With MACE-MPA-0 (machine-learned potential), we obtain for ScCrH$_{2}$ [Pmmm, #47] (+1% uniaxial strain along [001]) (remark: without LO-TO splitting) a top optical phonon of 1347 cm⁻¹.